Simulation summary

Task: estimate the DFT (r2SCAN) result for tetragonal Hf2PdIn (#123) (using the Hf2CuIn cell parameters) (remark: doubtful).
Answer: phonon contribution to the basal-plane electrical resistivity at 300 K 42.92 uOhm cm, phonon-limited resistivity along the c axis at 300 K 29.09 uOhm cm, electron-phonon coupling constant λ 0.654 and electron MFP at 300 K 3.648 nm

Q: What does DFT (r2SCAN) give for Cs2RbAgF4 (Immm)?
A: The largest normal-mode wavenumber at the simulation cell's Brillouin-zone center is 313.4 cm⁻¹.